Simulation summary

| Crystal | Space group | Case | Functional | Result |
|---|---|---|---|---|
| Y3TiGa12 | P4/mmm | neutral Ga interstitial, 32-atom cell | DFT-LDA | density of states within about 0.4 eV of the Fermi level 0.405 states/eV per atom |
| BaScIrO6 | P312 | - | HSE06 hybrid DFT | density of states within about 0.4 eV of the Fermi level 0.251 states/eV per atom; spin polarisation near the Fermi level 99.98 %; largest spin moment on one atom 0.991 μB |
| Zr5Pb3As | P63/mcm | point defect Sb_As, 1 out of 4 | HSE06 hybrid DFT | density of states within about 0.4 eV of the Fermi level 0.395 states/eV per atom |
| VSnS2Se2 | Pm | point defect Bi_Sn (next to 1 S and 5 Se), 25% Bi doping | r2SCAN+D3(BJ) | density of states within about 0.4 eV of the Fermi level 0.407 states/eV per atom; spin polarisation near the Fermi level 54.21 %; net spin moment of the cell 3.528 μB; largest spin moment on one atom 1.267 μB |
| Ba3MnSb2O6 | P-3 | K substituting for Ba (9-fold site), 1 in 9 | BEEF-vdW | density of states within about 0.4 eV of the Fermi level 0.211 states/eV per atom; spin polarisation near the Fermi level 6.55 %; net spin moment of the cell 12.71 μB; largest spin moment on one atom 4.322 μB |
| CsCl-type CoSi | Pm-3m | Ga substituting for Si, 1 in 16 | PBEsol+SOC | density of states within about 0.4 eV of the Fermi level 0.672 states/eV per atom; net spin moment of the cell 7.895 μB; largest spin moment on one atom 0.538 μB; largest orbital moment on one atom, in size 0.013 μB |
| Sc6As2Te3Se | C2/m | neutral Sc vacancy (next to 2 As, 1 Se and 3 Te), 36-atom cell | HSEsol | density of states within about 0.4 eV of the Fermi level 0.358 states/eV per atom |
| Au12Ag3Cu | P4/mmm | neutral Au vacancy (site 3 of 5), 32-atom cell | r2SCAN+SOC | density of states within about 0.4 eV of the Fermi level 0.295 states/eV per atom |
| Zr2RuGa3 | P63/mmc | point defect Va_Ru×, periodic cell with 36 atoms | GGA-PBEsol | density of states within about 0.4 eV of the Fermi level 0.766 states/eV per atom |
| Ru3PtNi3Ge4 | P3m1 | neutral Ge vacancy (8-fold site), 33-atom cell | HISS | density of states within about 0.4 eV of the Fermi level 0.447 states/eV per atom |
| Ag2Au6Sn | Imm2 | - | GGA-PBEsol | density of states within about 0.4 eV of the Fermi level 0.307 states/eV per atom; highest zone-centre vibration of the computed cell 140.9 cm⁻¹; energy of mixing from Au8Sn and Ag8Sn in the I4/mmm structure -30.61 meV/atom |
| Ba8Sr2Ca | P-1 | neutral Ba vacancy (next to 7 Ba and 1 Sr), 33-atom cell | r2SCAN+SOC | density of states within about 0.4 eV of the Fermi level 1.515 states/eV per atom |